{"compound": "cubic Ag2O", "space_group": "Pn-3m", "system": "+3.6% shear strain between [001] and [110]", "method": "PBEsol", "average nearest-neighbor distance ⟨dNN⟩ [angstrom]": 2.038, "shortest Ag–neighbor distance in the first coordination shell [angstrom]": 2.037, "longest Ag–neighbour distance in the first coordination sphere [angstrom]": 2.041}